| formula | symmetry | theory | result |
|---|---|---|---|
| CaPd4Bi2 | P42/mnm | r²SCAN | Fermi-level DOS including spin-orbit effects 0.41 per eV per atom |
| Fe<sub>3</sub>PtO | Pm-3m, cubic | r²SCAN | Fermi-level DOS including spin-orbit effects 0.89 per eV per atom; cohesive energy per atom with spin-orbit coupling (SOC) 4.76 eV per atom |
| SrPd<sub>2</sub>Sb<sub>2</sub> | P4/nmm, tetragonal | r²SCAN | Fermi-level DOS including spin-orbit effects 0.41 per eV per atom |
| ScPtSi | P-6m2, hexagonal | r²SCAN | Fermi-level DOS including spin-orbit effects 0.34 per eV per atom; cohesive energy per atom with spin-orbit coupling (SOC) 5.79 eV per atom |
| ScPt<sub>4</sub>Zn<sub>3</sub> | I4/mmm, tetragonal | r²SCAN | Fermi-level DOS including spin-orbit effects 0.25 per eV per atom; cohesive energy per atom with spin-orbit coupling (SOC) 4.45 eV per atom |
| Au<sub>2</sub>Si | C2/m, monoclinic | r²SCAN | Fermi-level DOS including spin-orbit effects 0.32 per eV per atom |
| Au<sub>8</sub>ZnGe<sub>2</sub> | C2/m, monoclinic | r²SCAN | Fermi-level DOS including spin-orbit effects 0.28 per eV per atom |
| AuPd4Mg2Te | R-3m, No. 166 | r²SCAN | Fermi-level DOS including spin-orbit effects 0.29 per eV per atom |
| YTe | P6<sub>3</sub>/mmc, hexagonal | r2SCAN+rVV10 | Fermi-level DOS including spin-orbit effects 0.40 per eV per atom |
| Au<sub>8</sub>In<sub>3</sub>Ge<sub>2</sub> | C2/m, monoclinic | r²SCAN | Fermi-level DOS including spin-orbit effects 0.29 per eV per atom |
| Rh<sub>14</sub>IrCu | Amm2, orthorhombic | r²SCAN | Fermi-level DOS including spin-orbit effects 1.41 per eV per atom; cohesive energy per atom with spin-orbit coupling (SOC) 5.21 eV per atom |
| V<sub>3</sub>WMn<sub>4</sub> | Pmmm, orthorhombic | r²SCAN | Fermi-level DOS including spin-orbit effects 0.65 per eV per atom; cohesive energy per atom with spin-orbit coupling (SOC) 4.39 eV per atom |
| MgIn<sub>12</sub>Sn<sub>3</sub> | P4/mmm, tetragonal | r²SCAN | Fermi-level DOS including spin-orbit effects 0.44 per eV per atom |
| Sr3YSn6 | R-3c | r²SCAN | Fermi-level DOS including spin-orbit effects 0.51 per eV per atom |
| Sr<sub>3</sub>Au<sub>3</sub>Si | C2/m, monoclinic | r²SCAN | Fermi-level DOS including spin-orbit effects 0.45 per eV per atom |
| ZrTaPd<sub>4</sub> | Cmmm, orthorhombic | r²SCAN | Fermi-level DOS including spin-orbit effects 0.33 per eV per atom |
| Cs<sub>3</sub>Au<sub>2</sub> | Pnma, orthorhombic | r²SCAN | Fermi-level DOS including spin-orbit effects 0.85 per eV per atom |
| Sc<sub>2</sub>Mg<sub>2</sub>AuHgZn<sub>2</sub> | P-4m2, tetragonal | r²SCAN | Fermi-level DOS including spin-orbit effects 0.29 per eV per atom |
| Zr<sub>3</sub>NiIrAuAl<sub>3</sub> | P-6, hexagonal | r²SCAN | Fermi-level DOS including spin-orbit effects 0.25 per eV per atom |
| TiTaIn<sub>2</sub> | P4/mmm, tetragonal | r²SCAN | Fermi-level DOS including spin-orbit effects 0.45 per eV per atom |
| Pd<sub>3</sub>Au<sub>2</sub>Al<sub>2</sub> | C2/m, monoclinic | r²SCAN | Fermi-level DOS including spin-orbit effects 0.31 per eV per atom |
| SrPdTe | P6<sub>3</sub>/mmc, hexagonal | r2SCAN+rVV10 | Fermi-level DOS including spin-orbit effects 0.001 per eV per atom |
| ZrTaAu | P4/nmm, tetragonal | r²SCAN | Fermi-level DOS including spin-orbit effects 0.81 per eV per atom |
| Ca<sub>2</sub>Au<sub>4</sub>GaAl<sub>3</sub> | P-4m2, tetragonal | r²SCAN | Fermi-level DOS including spin-orbit effects 0.39 per eV per atom |
| SrTa<sub>2</sub>Ir<sub>2</sub> | I4/mmm, tetragonal | r²SCAN | Fermi-level DOS including spin-orbit effects 0.59 per eV per atom |
| NiInBi | F-43m | r²SCAN | Fermi-level DOS including spin-orbit effects 0.42 per eV per atom |
| BaSr<sub>2</sub>BiN | P4/mmm, tetragonal | r2SCAN+rVV10 | Fermi-level DOS including spin-orbit effects 0.014 per eV per atom |
| Tl<sub>3</sub>NpSn<sub>2</sub>S<sub>6</sub> | C2/m, monoclinic | r2SCAN+rVV10 | Fermi-level DOS including spin-orbit effects 0.40 per eV per atom |
| La2Pt6GaB | I4mm | r²SCAN | Fermi-level DOS including spin-orbit effects 0.16 per eV per atom |
| Rh<sub>5</sub>Ir | Cmmm, orthorhombic | r²SCAN | Fermi-level DOS including spin-orbit effects 1.12 per eV per atom; cohesive energy per atom with spin-orbit coupling (SOC) 5.46 eV per atom |
| Y2AgAu | P4/mmm | r²SCAN | Fermi-level DOS including spin-orbit effects 0.55 per eV per atom |
| Na<sub>4</sub>LiPa<sub>3</sub>S<sub>8</sub> | R-3m, rhombohedral | r²SCAN | Fermi-level DOS including spin-orbit effects 0.43 per eV per atom |